Calculated properties

Formula	Symmetry	Functional	Remark	Result
triclinic C18H20O4	P-1	r2SCAN+rVV10 shifted to the HSE06 gap	-	refractive index at long wavelengths 1.74; electronic permittivity 3.04; refractive index at 589 nm 1.78; birefringence at long wavelengths 0.270; birefringence at 589 nm 0.303; Abbe number 28
triclinic C24H16CuF6O4	P-1	r2SCAN+rVV10	-	mean Bader charge (Cu) 1.24 e; mean Bader charge (H) 0.05 e; mean Bader charge (C) 0.28 e; mean Bader charge (O) -1.17 e; mean Bader charge (F) -0.68 e
tetragonal Y2Zn4Ga3Al	P-4m2	r2SCAN	-	nearest neighbours (Zn–Ga) 2.39 Å; nearest neighbours (Zn–Al) 2.55 Å; nearest neighbours (Y–Ga) 3.11 Å
monoclinic C4H10N12O8	C2/c	r2SCAN with spin–orbit coupling	-	valence spin splitting 0.00 meV; valence spin splitting coefficient α 0.00 eV Å; conduction spin splitting 0.00 meV; conduction spin splitting coefficient α 0.00 eV Å
triclinic Fe13Ge2	P-1	r2SCAN	metallic, and in good metals electrons carry most of the heat	bulk over shear modulus 2.11; longitudinal sound speed 5.68 km/s; transverse sound speed 3.06 km/s; mean sound speed 3.41 km/s; Debye temperature 445 K; minimum lattice thermal conductivity 1.3 W/(m K)
hexagonal antimony pentachloride (SbCl5)	P63/mmc	r2SCAN+rVV10	-	field gradient Vzz (Sb) -5.38 ×10²¹ V/m²; field gradient's asymmetry (Sb) 0.00; quadrupole coupling size (Sb) 70.6 MHz; highest NQR line (Sb) 21.2 MHz
orthorhombic LaCu5Au7	Imm2	r2SCAN	-	states at the Fermi level per eV per atom of its element (La 5d) 0.55; states at the Fermi level per eV per atom of its element (La 4f) 0.075; states at the Fermi level per eV per atom of its element (Cu 3d) 0.11; states at the Fermi level per eV per atom of its element (Au 5d) 0.069
orthorhombic ScMg2In	Cmcm	r2SCAN	-	interband ε2 (3 eV) 12; interband ε2 (5 eV) 5.9
monoclinic CaIn2Si2O8	P21/c	r2SCAN	-	elastic constant (C46) 11.6 GPa
triclinic C18H20N2Se2	P-1	HSE06	-	calculated band gap 3.1 eV
tetragonal Ca2PdPt4Sn3	P-4m2	r2SCAN	-	electrons per atom (filled shells, Pd 4d) 9.4; band centre from the Fermi level (filled shells, Pd 4d) -2.74 eV; electrons per atom (filled shells, Pt 5d) 9.2; band centre from the Fermi level (filled shells, Pt 5d) -3.48 eV; electrons per atom (filled shells, Sn 5s) 1.5; band centre from the Fermi level (filled shells, Sn 5s) -7.99 eV
tetragonal La2Pd2Pb	P4/mbm	r2SCAN	-	colour CIELAB (L*) 73; colour CIELAB (a*) 3; colour CIELAB (b*) -2; colour CIELAB (C*) 4
monoclinic Sr2ZnSn3	Cm	r2SCAN	-	states at the Fermi level per eV per atom of its element (Sr 4d) 0.36; states at the Fermi level per eV per atom of its element (Zn 3d) 0.006; states at the Fermi level per eV per atom of its element (Sn 5s) 0.034; states at the Fermi level per eV per atom of its element (Sn 5p) 0.18
RhPtSn2	P-3m1	r2SCAN	-	width of hyperbolic range 0.00 eV; mean interband ε2 from 800 to 2500 nm 14
tetragonal RbK2Cu2Cl7	I4/mmm	r2SCAN+U+rVV10	-	nearest neighbours (Cu–Cl) 2.32 Å; nearest neighbours (K–Cl) 3.09 Å; nearest neighbours (Rb–Cl) 3.38 Å
CaCo3B2	P6/mmm	r2SCAN	-	volume 11 Å³ per atom
Ti2Te3S	Pm	r2SCAN+rVV10	-	elastic constant (C44) 13.4 GPa; elastic constant (C55) 10.1 GPa; elastic constant (C66) 36.0 GPa; elastic constant (C15) -3.5 GPa; elastic constant (C25) 3.8 GPa; elastic constant (C35) -0.4 GPa
orthorhombic Y2Fe2Rh3B4	Fmmm	r2SCAN	-	magnetic moment 0.0 μB per atom
K2Ni2HfSe4	P-1	r2SCAN shifted to the HSE06 gap	-	refractive index at 589 nm (at 25° from a) 2.42; refractive index at 589 nm (at 25° from c) 2.61; refractive index at 589 nm (at 37° from b) 3.96
orthorhombic ZrTi2O	Cmmm	r2SCAN	-	quadrupole coupling size (Ti) 13.6 MHz; highest NQR line (Ti) 2.86 MHz; field gradient Vzz (O) -0.25 ×10²¹ V/m²; field gradient's asymmetry (O) 0.53; quadrupole coupling size (O) 0.152 MHz; highest NQR line (O) 0.044 MHz
hexagonal Ti4AuPN2	P-6m2	r2SCAN	-	shear modulus 98.2 GPa; Young's modulus 252 GPa; Poisson ratio 0.28; density 7.29 g/cm³; hydrostatic bulk modulus 195 GPa; universal anisotropy index 0.03
cubic YZrRuIr	F-43m	r2SCAN	-	plasma frequency 3.57 eV; rms Fermi velocity 5.27 ×10⁵ m/s; resistivity times mean free path 22.6 ×10⁻¹⁶ Ω m²
LaRu2In2B	P4/mmm	r2SCAN	-	colour CIELAB (L*) 71; colour CIELAB (a*) 2; colour CIELAB (b*) -3; colour CIELAB (C*) 4
orthorhombic Ag3TcCl8	C222	r2SCAN+rVV10	-	states at the Fermi level 0.48 per eV per atom